Simulation summary

Q: What does DFT-PBE give for BiSi2NbO8 in I-4m2?
A: The lattice constant a is 6.882 Å, the lattice constant c is 6.013 Å, the density is 5.668 g/cm³, the mean distance to the nearest neighbour is 1.749 Å and the shortest distance between two atoms is 1.640 Å.

Task: estimate the DFT-PBE result for ordered Sn0.5Ge0.5O2 in P-421m.
Answer: lattice constant a 4.652 Å, lattice constant c 6.151 Å, density 6.371 g/cm³, mean distance to the nearest neighbour 1.946 Å and shortest distance between two atoms 1.923 Å

Task: estimate the DFT (r2SCAN) result for carbon on the nitrogen site (CN) (site 8 of 8) in ordered Si2.5Ge0.5N4 in Pm (x_C = 12.5%).
Answer: lattice constant a 7.667 Å, lattice constant b 2.970 Å, lattice constant c 7.783 Å, mean distance from the doped site to its 3 nearest neighbours 1.817 Å and change in volume per atom 2.765 %

Task: estimate the DFT (r2SCAN) result for Al3Zr in C2/m.
Answer: lattice constant a 5.650 Å, lattice constant b 5.652 Å and lattice constant c 9.069 Å